DFT results

Q: What does HSE06@PBE give for CsTaS3 in P63mc (-1% biaxial strain in the (0001) plane)?
A: The computed Eg^dir is 1.277 eV.

Q: What does PBE0 give for cubic perovskite SnCaO₃ in Pm3̄m (at 4 gigapascals)?
A: The computed Eg^dir is 5.064 eV.

Task: estimate the HSEsol result for rhombohedral ordered Ge₀.₉Si₀.₁ in R3m.
Answer: computed Eg^dir 0.996 eV

Q: What does HSE06@PBE give for trigonal Al₄GaInN₆ in P3m1 (+1.5% equibiaxial strain in (0001))?
A: The computed Eg^dir is 2.691 eV.

Task: estimate the HSE06+D3(BJ) result for wurtzite GaN in P63mc.
Answer: computed Eg^dir 2.972 eV
When it is measured, the band gap is 3.42 eV (direct).

Task: estimate the PBEsol result for BaSeS in Cc.
Answer: computed Eg^dir 1.017 eV

Q: What does HSE06@PBE give for hexagonal AlB₅N₆ in P6̄m2?
A: The computed Eg^dir is 4.122 eV.

Task: estimate the PBE+D3(BJ)+SOC result for Ga2AlP3 in P3m1 (-1% biaxial strain in the (0001) plane).
Answer: computed Eg^dir 2.097 eV

Task: estimate the SCAN result for rhombohedral HgSc₂S₂Te₂ in R3m.
Answer: computed Eg^dir 0.922 eV

Q: What does GW (G0W0 from PBEsol) give for monoclinic NaOH in P2₁/m?
A: The computed Eg^dir is 6.258 eV.

Task: estimate the HSE06 result for orthorhombic Zr₂TiO₆ in Immm.
Answer: computed Eg^dir 3.328 eV

Q: What does PBE0 give for trigonal Ge₂ScGaS₅ in P3m1?
A: The computed Eg^dir is 1.929 eV.